At the HSE level, the C_B-Hᵢ complex in h-boron nitride (P6₃/mmc) (at the measured lattice, charge +1, spin 1/2, about C3v symmetry, nucleus: B with 3 N at 1.44 to 1.47 Å, 2.37 Å from the atom with the most spin, mean of 3 alike) (remark: this charge is never the stable one; in a test radical the isotropic part was over 25% off the all-electron value) shows an isotropic component of the boron-11 hyperfine interaction of -2.79 MHz and a dipolar hyperfine coupling T of ¹¹B (A∥ = a_iso + 2T) of 0.75 MHz.